hexagonal RbCoNiAl9 (#187) by r²SCAN -> volume 17.8 Å³/atom
GdScO3 (Pnma) by r2SCAN+U ΔSCF, scaled to measurement -> estimated energy of Ce³⁺'s lowest 4f-5d absorption 3.57 eV
cubic Sc16PdCu32Ga15 (#229) by r²SCAN -> shear modulus 42 GPa, Young's modulus 112 GPa
(1 1 3) tetragonal Mg2WPd9 surface (#123) by r²SCAN -> work function 4.74 eV